[G0W0@ωB97X-D3(BJ)//ωB97X-D3(BJ)] gaseous Cu(dmap)2, name: bis(1-dimethylamino-2-propoxo)copper (remark: not checked against measurements): binding energy of the occupied level numbered 37 from the HOMO, degenerate sets counted once = 14.3 eV, binding energy of the occupied level numbered 38 from the HOMO, degenerate sets counted once = 14.9 eV, binding energy of the occupied level numbered 39 from the HOMO, degenerate sets counted once = 15.2 eV, binding energy of the occupied level numbered 40 from the HOMO, degenerate sets counted once = 15.3 eV, binding energy of the occupied level numbered 41 from the HOMO, degenerate sets counted once = 15.8 eV, binding energy of the occupied level numbered 42 from the HOMO, degenerate sets counted once = 15.9 eV
[G0W0@ωB97X-D3(BJ)//ωB97X-D3(BJ)] gaseous CoFCl(tmeda), name: chlorofluoro(tetramethylethylenediamine)cobalt (remark: not checked against measurements): binding energy of the occupied level numbered 37 from the HOMO, degenerate sets counted once = 17.7 eV, binding energy of the occupied level numbered 38 from the HOMO, degenerate sets counted once = 20.0 eV, binding energy of the occupied level numbered 39 from the HOMO, degenerate sets counted once = 21.1 eV, binding energy of the occupied level numbered 40 from the HOMO, degenerate sets counted once = 22.5 eV, binding energy of the occupied level numbered 41 from the HOMO, degenerate sets counted once = 22.6 eV, binding energy of the occupied level numbered 42 from the HOMO, degenerate sets counted once = 22.7 eV
[G0W0@ωB97X-D3(BJ)//ωB97X-D3(BJ)] gaseous Ni(OH)(dmamp), name: (1-dimethylamino-2-methyl-2-propoxo)(hydroxo)nickel (remark: not checked against measurements): binding energy of the occupied level numbered 37 from the HOMO, degenerate sets counted once = 18.2 eV, binding energy of the occupied level numbered 38 from the HOMO, degenerate sets counted once = 20.4 eV, binding energy of the occupied level numbered 39 from the HOMO, degenerate sets counted once = 22.2 eV, binding energy of the occupied level numbered 40 from the HOMO, degenerate sets counted once = 22.9 eV, binding energy of the occupied level numbered 41 from the HOMO, degenerate sets counted once = 23.5 eV, binding energy of the occupied level numbered 42 from the HOMO, degenerate sets counted once = 24.5 eV